r2SCAN+rVV10 gives the band of the Si-O stretch of OH bonded to Si (mixed with the motion of the slab's own bonds; the lower in wavenumber of 2 such; 2 modes per cell) at the reacting site before the step O-H* + O-HfCl3* → (O)2HfCl2* + HCl (earlier: HfCl4 binds at O-H and loses Cl as HCl) on OH-terminated amorphous SiO2 (4.1 OH nm⁻²) (computational cell 1.5 nm² in area) (remark: such values missed their lab check in r2SCAN+rVV10; one small patch, and a learned potential made the glass) an intensity-weighted average harmonic wavenumber of 975 cm^-1 and a harmonic vibrational frequency upon H-to-D isotopic substitution of 958 cm^-1.
r2SCAN+rVV10 predicts that the band of the bend of SiH bonded to Ge and two Si (2 modes per cell) at the reacting site after the step GeH3* → GeH* + H2(g) (at two bonded surface atoms (Ge-GeH3 and Ge-H)) on Si(110) slab with H atoms on the remaining surface sites (computational cell 1.3 nm² in area) (remark: the product may have lower forms) has an intensity-weighted average harmonic wavenumber of 635 cm^-1 and a harmonic vibrational frequency upon H-to-D isotopic substitution of 475 cm^-1.